| Crystal | Symmetry | Functional | E_form [eV per atom] |
|---|---|---|---|
| Cu₂BiF₆ | P-1 | r2SCAN+U | -2.03 |